First-principles data

| Formula | Space group | Case | Theory | Remark | Energy of substitution [eV] |
|---|---|---|---|---|---|
| ordered ScVGe₀.₅Si₀.₅ | P4mm | substitutional As impurity at the Ge site (As_Ge), site fraction 1/4 | r2SCAN+D3(BJ)-ATM | - | -1.06 |
| SnGa4S7 | Pc | Cl substituting for S (site 4 of 7), 1 in 14 | BEEF-vdW | - | 1.05 |
| As₂Se₃ (arsenic triselenide) | C2/m | substitutional Re impurity at the As site (Re_As) (6-fold site), site fraction 1/12 | rVV10 | - | 1.00 |
| AgCoCu₅ | P1 | substitutional Fe impurity at the Cu site (Fe_Cu) (next to 1 Ag, 1 Co and 10 Cu), site fraction 1/20 | r2SCAN | doubtful: the run may have ended in a false, metastable or unconverged electronic or spin state | 0.65 |
| Ti6Ir7Al16 | Fm-3m | Pd substituting for Ir (site 1 of 2), 1 in 7 | PET-OMat-S (machine-learned potential) | - | 0.33 |
| MoFe2Al | Fm-3m | Cr substituting for Mo, 1 in 8 | r2SCAN | not the ground state; doubtful: it includes the strain energy of another functional's geometry | -0.15 |
| Sr3Cd2P4 | C2/m | Si substituting for P (8-fold site), 1 in 16 | r2SCAN+D3(BJ)-ATM | doubtful: it includes the strain energy of another functional's geometry | 1.49 |
| MgMoN₂ | P6₃/mmc | substitutional Zr impurity at the Mo site (Zr_Mo), site fraction 1/8 | BEEF-vdW | - | -0.26 |
| Ag₂Pd₉Sc | P4/mmm | substitutional Cu impurity at the Ag site (Cu_Ag), site fraction 1/8 | PET-OMat-S (machine-learned potential) | - | -0.05 |
| AlFeMnMo | P4mm | substitutional Cu impurity at the Mn site (Cu_Mn), site fraction 1/8 | LDA | doubtful: it includes the strain energy of another functional's geometry | 0.61 |
| GaMn₂Zn | P4/mmm | substitutional In impurity at the Ga site (In_Ga), site fraction 1/8 | r2SCAN | - | 0.65 |
| AlC₂TiW₂ | P6₃/mmc | substitutional Ga impurity at the Al site (Ga_Al), site fraction 1/8 | PET-OMat-S (machine-learned potential) | - | 0.31 |
| hcp ruthenium | P6₃/mmc | substitutional Mg (Mg_Ru), site fraction 1/36 | BEEF-vdW | doubtful: it includes the strain energy of another functional's geometry | 0.70 |
| AgLa₈Rh₅ | I4̄ | substitutional Pd impurity at the Rh site (Pd_Rh) (site 2 of 2), site fraction 1/10 | HSE06 | doubtful: it includes the strain energy of another functional's geometry | 0.08 |
| La₂Rh₃Zn | R3̄m | substitutional In impurity at the Zn site (In_Zn), site fraction 1/4 | PBEsol | - | 0.09 |
| Al₃CuGe₂Zr₃ | P6̄2m | substitutional Ga impurity at the Ge site (Ga_Ge), site fraction 1/6 | HSE06 | - | 0.18 |
| Ba₂Cu₃MgSb₄ | C222 | substitutional Li impurity at the Cu site (Li_Cu) (4-fold site), site fraction 1/9 | PET-MAD-S 1.6 (machine-learned potential) | - | -1.34 |
| D024 TiPt3 | P63/mmc | Sb substituting for Pt (site 1 of 2), 1 in 24 | PET-OMat-S (machine-learned potential) | - | 1.61 |
| Sb₂Se₂Te | R3m | substitutional Si impurity at the Se site (Si_Se) (6-fold site), site fraction 1/14 | PET-OMat-S+D3(BJ) (machine-learned potential) | - | 1.82 |
| anti-CdI2-type dititanium oxide | - | substitutional Re impurity at the Ti site (Re_Ti), site fraction 1/18 | PBEsol | - | 2.92 |
| K₂Mg₃P₄Si | C2 | substitutional Cu impurity at the Mg site (Cu_Mg) (site 1 of 3), site fraction 1/9 | LDA | doubtful: it includes the strain energy of another functional's geometry | 1.38 |
| calcium metagermanate wollastonite | - | substitutional Cu impurity at the Ge site (Cu_Ge) (site 2 of 3), site fraction 1/6 | PBEsol | - | 6.28 |
| Al₄O₇V | Cmcm | substitutional Ta impurity at the vanadium site (Ta_V), site fraction 1/4 | PBEsol | - | 1.95 |
| AsLaPd | P6₃/mmc | substitutional Zn impurity at the As site (Zn_As), site fraction 1/8 | r2SCAN | - | 2.55 |